Calculated properties

r2SCAN+rVV10 gives GaGePo in No. 166 an energy cost of exfoliation per unit area (ΔE_exf) of 17.2 meV/Å^2, an E_exf per atom of 42 meV/atom and an ionization potential of the 2D sheet of 4.81 eV.